With RPBE//r2SCAN+rVV10, we obtain for the removal of one surface atom as CO2(g) on diamond(111), with one H on each top C atom, after adsorbing 2.3 O per nm² (surface unit cell of 0.88 nm²) (remark: not checked against measurements; an upper bound) an energy required for removal at the least strongly held site found, any ligands being taken from the surface of 2.27 eV.
With HSE06//r2SCAN+rVV10, we obtain for the removal of one surface atom as GeI4(g) on I-covered Ge(100) at 4.7 I atoms/nm², starting from the clean p(2×2) buckled-dimer surface (surface unit cell of 1.28 nm²) (remark: not checked against measurements; an upper bound) an energy required for removal at the least strongly held site found, any ligands being taken from the surface of 4.53 eV.